## hydroxylated α-cristobalite SiO2(101) with 4.9 single silanols per nm², reaction O-GaEt2* + O3 → O-GaEt(CH2CH2-OOOH)* (oxidant's insertion; following O-H* + GaEt3 → O-GaEt2* + C2H6; the grafted Ga is bonded to one O and one OH of the surface), 1.63 nm² supercell
r²SCAN+rVV10 results
remark: not checked against measurements; a higher saddle may lie on the way; a lower path may exist; an electron probably moves on adsorption; one determinant describes ozone poorly; the surface has already gained unpaired spins
activation barrier (from the adsorbed state): 0.94 eV